First-principles data

Crystal  Case  Method  Remark  Length of the shortest bond from fluorine to surface hafnium [Å]  Longest F–Hf bond length to the surface [Å]  Δz above the uppermost heavy atom of the adsorbate-free surface [Å]
aminated m-HfO$_{2}$(001) with 3.8 bridging NH$_{2}$/nm² and 3.8 bridging OH/nm²  F atom (bonded to 2 Hf of the surface) of reacted hexafluorobutadiene (split into C4F5 (on O) and F (on Hf)), surface coverage 0.95 nm⁻²  r2SCAN+rVV10  the surface is metastable, as it has a lower form; other products may be lower  2.08  2.17  -1.1